compound; space group; method; result
MoMgRbF6; No. 74; r2SCAN+U; magnetisation μ0M 0.24 T
Ni2Y3La; No. 12; r2SCAN meta-GGA; "magnetisation μ0M 0.025 T; spin polarisation at the Fermi level 10 %"
C30H26MnN4O4S2; P-1; r2SCAN+rVV10; magnetisation μ0M 0.086 T
UBaRbI6; No. 163; r2SCAN+U; magnetisation μ0M 0.072 T